Computed values

HSE06 predicts that an O atom (bonded to 1 Ga at 1.99 Å, 2 Zn at 2.03 to 2.04 Å and 1 Sn at 2.17 Å; bonded to the added Sn; 2.4 Å into the amorphous InGaZnO4 from the interface) at Sn on Ga's site with added H (charge +2; 2.0 Å into the amorphous InGaZnO4 from the interface) in a stack of amorphous Al2O3 on amorphous InGaZnO4 (remark: one small model of the interface; includes a wider rearrangement of the stack) has an IAO-derived net atomic charge q(O) in the ground state of -1.05 e.
r²SCAN on r²SCAN+rVV10 geometries gives a surface F atom (bonded to Al; 0.1 Å below the adsorbate-free surface's top heavy atom; F-Al 1.68 Å) beside intact adsorbed HCl on partially F-terminated AlN(0001) (three F to every four top Al atoms) (coverage 1.00 per nm²) (remark: the slab has an unscreened polarization field; at best metastable, as a reacted form is lower; a bond of the surface opens) a Bader effective charge of fluorine in the ground state of -0.87 e and a Bader atomic charge q(F) in the core-hole final state, hole charge counted of -0.02 e.
harmonic transition-state theory on RPBE//rev-vdW-DF2 predicts that the reaction Ti(C6H6)* → Ti(cyclo[CCHCHCHCHCH])* + H* on Si/Ti-terminated Ti5Si3(0001) (remark: the program warned about an electronic state) has a decadic logarithm of the forward rate coefficient in s⁻¹ at 200 °C of 8.2, a decadic logarithm of the forward rate coefficient in s⁻¹ at 300 °C of 9.1, a decadic logarithm of the forward rate coefficient in s⁻¹ at 400 °C of 9.8 and a log₁₀(k_−1/s⁻¹), reverse step, per site with θ = 1 for each reacting adsorbate, T = 300 °C of 5.0.
HSE06 predicts that Pb on Ge's site in cristobalite-like GeSe2 (I-42d) (with the pure elements as reservoirs) (remark: not checked against measurements) has an E_form (EF at midgap) of 0.92 eV, an energetically most favorable charge state, Fermi level halfway between VBM and CBM of 0.00 e, a formation energy in the 0 charge state with the Fermi level at the valence band maximum of 0.92 eV and a formation energy in the -2 charge state with the Fermi level at the valence band maximum of 4.33 eV.
HSE06 (partly with r²SCAN force constants) + T-matrix and Boltzmann transport gives Cr on a lattice site in diamond (C) (charge -1, 1 unpaired electron, no free-carrier scattering, 1e20 defects/cm³) (remark: the same calculation in r2SCAN missed its lab check on dopants that give free carriers; leaves out scattering by the defect's spin or reorientation; rough, as its electronic state depends on the k-points) an avg. phonon-defect scattering rate (ΔIFC only, f = 4 THz) of 0.32 ns⁻¹, an avg. phonon-defect scattering rate (ΔIFC only, f = 6 THz) of 1.8 ns⁻¹, an avg. phonon-defect scattering rate (ΔIFC only, f = 8 THz) of 6.9 ns⁻¹, an avg. phonon-defect scattering rate (ΔIFC only, f = 12 THz) of 210 ns⁻¹, an avg. phonon-defect scattering rate (ΔIFC only, f = 16 THz) of 160 ns⁻¹ and an avg. phonon-defect scattering rate (ΔIFC only, f = 24 THz) of 110 ns⁻¹.
transition-state theory on RPBE with PBEsol's prefactor gives an isolated Pb adatom on Rh(110) (remark: the same calculation in r2SCAN+rVV10 missed its lab check on barriers) a per-path rate constant for hopping in the direction with the second-lowest barrier at 25 °C of 0.00073 s⁻¹, a per-path rate constant for hopping in the direction with the second-lowest barrier at 100 °C of 0.86 s⁻¹, a per-path rate constant for hopping in the direction with the second-lowest barrier at 250 °C of 2700 s⁻¹ and a per-path rate constant for hopping in the direction with the second-lowest barrier at 400 °C of 240000 s⁻¹.
HSE06 on r²SCAN geometries gives an interstitial Rh atom in normal-density a-SiO2 generated by bond switching (charge 0, mean over cells' lowest sites) (remark: not checked against measurements; the glass is a bond-switching model) an E_sol (ref. free Rh atom) of -1.16 eV.
r2SCAN gives Co at the Ga position in β-Ga2O3 (C2/m) (on the Ga site with 6 O neighbours at a mean 2.00 Å, net spin 2 μB at charge 0 and 3 μB at charge -1, in a metastable form at charge 0) (remark: a lower electronic state was found) a generalized coordinate change ΔQ, charge states 0/-1 of 1.76 amu^½ Å and a maximum displacement of any atom between the q = 0 and q = -1 geometries of 0.16 angstrom.
PBEsol ΔSCF on r²SCAN+rVV10 geometries gives an I atom (in H2ISi; bonded to Si) of reacted SiH2I2 (split into FH2ISi (with F from the slab, with no bond to the surface) and I (on Si)) on Si(100)-(2×1), with one F on each dimer atom (coverage 0.85 per nm²) (remark: its lab check passed, but had no case like this; other products may be lower) a binding energy Eb of the iodine 3d5/2 level with respect to the vacuum level of the surface without adsorbates (calibrated to one measured line) of 625.99 eV.
G0W0@ωB97X-D3(BJ)//ωB97X-D3(BJ) predicts that gaseous Al(nPr)Cl2 (name: dichloro(propyl)aluminium) (remark: not checked against measurements) has a negative of the energy of occupied level 2 relative to vacuum, counted from the highest, degenerate levels grouped of 11.7 eV, a negative of the energy of occupied level 3 relative to vacuum, counted from the highest, degenerate levels grouped of 12.0 eV, a negative of the energy of occupied level 4 relative to vacuum, counted from the highest, degenerate levels grouped of 12.4 eV, a negative of the energy of occupied level 5 relative to vacuum, counted from the highest, degenerate levels grouped of 12.4 eV, a negative of the energy of occupied level 6 relative to vacuum, counted from the highest, degenerate levels grouped of 12.7 eV and a negative of the energy of occupied level 7 relative to vacuum, counted from the highest, degenerate levels grouped of 12.7 eV.
HSE06 predicts that O_i close to the Ge(001)–HfO2 boundary (1.1 Å into the Ge from interface 1, the upper (001) face of Ge against HfO2, bonded to 2 Ge at charge +2, bonded to 1 Ge + 1 Hf at charge -2) (remark: one site in one model; a metastable level; includes a wider rearrangement of the stack; its rebonding leaves an atom further out short of a bond; not converged with the cell's size; its depth differs with its charge; this method missed its lab check) has an energy level above the valence band of germanium for a vertical change of charge state from -1 to -2 of 0.74 eV, a Franck-Condon shift in the final state of the -1 → -2 charge transition of 0.30 eV and an offset ΔQ of the potential energy minima in the configuration coordinate diagram, -1/-2 of 3.6 amu^½ Å.
optB88-vdW//rev-vdW-DF2 gives Br loss from SiBr2N(CH3)2* to give SiBrN(CH3)2* and Br* on Si-terminated C49-TiSi2(021) (a axis shortest, b axis longest) (remark: not checked against measurements) a reaction energy relative to isolated adsorbed species, without coadsorbate interactions of -0.68 eV.
PBEsol on HSE06 geometries gives Cd at the Si position in zinc-blende Si0.5Ge0.5 (an ordered alloy, charge -1, spin 1/2, about Cs symmetry, nucleus: Cd with 4 Ge at 2.51 to 2.63 Å, part of the defect, 2.63 Å from the atom with the most spin) (remark: sensitive to the k-mesh; the isotropic part lacks core polarization) an isotropic hyperfine parameter a(¹¹¹Cd) of 23.1 MHz and an anisotropic ¹¹¹Cd hyperfine coupling constant b (A∥ = a + 2b) of -41.8 MHz.
r2SCAN predicts that an O atom (bonded to 1 In and 2 Ga; 3.92 Å from the defect) at an O vacancy with one H 3.6 Å away (charge -1; as H on metal; the missing O was bonded to 2 In and 1 Zn; the metals nearest to the vacant site are In at 1.6 Å, In at 2.1 Å, In at 2.2 Å, Zn at 2.6 Å and Zn at 3.1 Å) in amorphous In-Ga-Zn oxide (In:Ga:Zn = 3:1:1) (remark: such values missed their lab check; a learned potential made the glass; it may ionize in a larger cell; metals trap two of the electrons, and in HSE06 such forms are almost never as stable as charge +1) has a ¹⁷O C_Q of 3.28 MHz and a quadrupole asymmetry parameter η of 0.37.
r²SCAN+rVV10 predicts that the reaction TiI* + F* + SiI4(g) → TiI2* + SiFI3(g) at a top Ti atom (originally bonded to 4 O and 2 F) on fluorinated anatase TiO2(101) (10.3 F nm⁻²) (1.16 nm² cell) (remark: not checked against measurements; a state may be metastable) has a reaction energy of the ligand uptake step of 0.11 eV.
DD-PBE0 on r²SCAN geometries gives an extra titanium atom in amorphous SiOₓ where x = 1.5 (charge +1, mean over cells) (remark: not checked against measurements; the glass is a bond-switching model; charge or spin leaves the guest in some cells; an electronic state is unsure) an energy barrier to migrate 10 Å from the most stable site of 1.32 eV.
HSE06 predicts that the Ge–vacancy complex (Ge_Si–v_O) in alpha-quartz O2Si (net spin 1 μB at charge +1 and 0 μB at charge 0, in a metastable form at charge 0) (remark: one charge is never the lowest (negative U); such barriers missed their lab check, and real ones can be far lower) has an Eb,n (classical, CC diagram, q = +1 before capture) of 1.28 eV, a ΔEb for e⁻ capture (Marcus), initial charge state +1 of 1.38 eV, a classical hole capture barrier at charge 0 from the configuration coordinate diagram of 0.96 eV and an Eb (Marcus), hole capture, q = 0 of 0.64 eV.
PBEsol ΔSCF on r²SCAN+rVV10 geometries predicts that an N atom (in C5H8N2; bonded to 3 C; one of 2 alike) of reacted 1,3-dimethylimidazol-2-ylidene (turned into C5H8N2O (with O from the slab, with no bond to the surface)) on clean Cu2O(111) surface (coverage 0.81 per nm²) (remark: its lab check passed, but had no case like this; another termination may be more stable; the surface is metastable, as it has a lower form; includes a rearrangement of the slab; other products may be lower; less sure, as electrons probably drifted into a level that the hole pulls down) has a binding energy Eb of the nitrogen 1s level with respect to the vacuum level of the surface without adsorbates (calibrated to one measured line) of 406.37 eV.
r²SCAN on HSE06 geometries gives Mn at the Hf position in ordered Hf0.5Zr0.5O2 (Pc) (polar orthorhombic phase, Hf and Zr in alternate (001) planes, charge -2, spin 5/2, about C1 symmetry, nucleus: Zr with 7 O at 2.06 to 2.26 Å, 3.43 Å from the atom with the most spin) (remark: hardly checked against measurements for such a metal; the isotropic part lacks core polarization; in a test radical the isotropic part was over 25% off the all-electron value) a ⁹¹Zr anisotropic hyperfine coupling constant b (A∥ = a + 2b) of -0.17 MHz.
HSE06 gives oxygen vacancy near the GeO2/Ge(110) interface (5.2 Å into the amorphous GeO2 from interface 1, at a site bonded to 2 Ge) (remark: one site in one model; this method missed its lab check) an effective U for charge state +1 of -1.35 eV.
PBEsol gives the band of the bend of OH bonded to Ga and In (the 2nd highest in wavenumber of 3 such; one mode per cell) at the reacting site before the step O-H* + O-AlMe2* → (O)2AlMe* + CH4 (earlier: AlMe3 monomer binds at O-H and loses Me as CH4) on a-InGaZnO4 surface at a coverage of 6.9 OH/nm² (1.2 nm² cell) (remark: not checked against measurements; one small patch, and a learned potential made the glass) an IR intensity per cell from the dynamic dipole normal to the surface of 30 km/mol.
ωB97M-V/SMD//B3LYP-D4 predicts that the intermediate in the aqueous cleavage of the Al-N bond of Al(OH)F(H2O)-NHAl(OH)2(H2O) (a cluster model of AlN) by HF (3 further explicit waters, etchant at 1 mol/L, a path on which the metal first binds the new group; at this point: with the bond whole and a new group other than water on the metal) has an Al–N(leaving group) Wiberg bond index of 0.39, an intrinsic atomic orbital (IAO) charge on the Al center of 1.50 e and a leaving N atom charge (IAO) of -1.05 e.
PBEsol ΔSCF on r²SCAN+rVV10 geometries predicts that a Si atom (in C3H9Si; bonded to 3 C, and to N of the surface) of reacted SiMe3Cl (split into C3H9Si (on N) and Cl (on Si)) on clean β-Si3N4(10-10) surface (coverage 0.76 per nm²) (remark: its lab check passed, but had no case like this; other products may be lower) has a binding energy Eb of the silicon 2p3/2 level with respect to the vacuum level of the surface without adsorbates (calibrated to one measured line) of 105.96 eV and a Si 2p3/2 relative binding energy (substrate line set to zero) of -1.31 eV.
HISS gives Pt on Si's site with added H near the interface of SiO2 on Si0.75Ge0.25(001) strained to Si (3.4 Å into the Si0.75Ge0.25 from interface 1) (remark: one site in one model; not checked against measurements) an E_bind of H (isolated-atom reference, positive = stable against loss of the atom), same charge +1 with and without the atom of 2.58 eV, an E_bind of H (isolated-atom reference, positive = stable against loss of the atom), same charge 0 with and without the atom of 2.33 eV, an E_bind of H (isolated-atom reference, positive = stable against loss of the atom), same charge -1 with and without the atom of 2.68 eV, an E_bind of H (isolated-atom reference, positive = stable against loss of the atom), same charge -2 with and without the atom of 2.65 eV, a H BE w.r.t. isolated atom (Fermi level at Si0.75Ge0.25 VB maximum, positive = bound) of 2.46 eV and a binding energy relative to an isolated H atom with the Fermi level at midgap of Si0.75Ge0.25 (positive = bound) of 2.51 eV.